| formula | space group | functional | remark | enthalpy of mixing ΔH_mix from the Pm end members CdZn3Te4 and CdMg3Te4 [meV/atom] |
|---|---|---|---|---|
| CdMg2ZnTe4 | Pm | HSE06 hybrid DFT | doubtful: it includes the strain energy of another functional's geometry | 8.188 |
| CdMgZn2Te4 | Pm | HSE06 hybrid DFT | doubtful: it includes the strain energy of another functional's geometry | 10.96 |